Formula  System  Theory  Remark  Result
wurtzite Al0.67Sc0.33N alloyed with Gd at 4.17% of the cation sites  zero stress, single Al30Sc16Gd2N48 SQS, monodomain state  PBEsol  the same calculation in r2SCAN+rVV10 missed its lab check  d33 piezoelectric coefficient 33.7 pm/V; d31 piezoelectric coefficient -12.1 pm/V; d15 piezoelectric coefficient -2.7 pm/V; d33,f (clamped film, along c) 15.76 pm/V
gaseous Hf(EtCp)(NMe2)⁻  doublet, anion of: (dimethylamido)(ethylcyclopentadienyl)hafnium  ωB97X-D3(BJ)  -  zero-point energy EZP 5.981 eV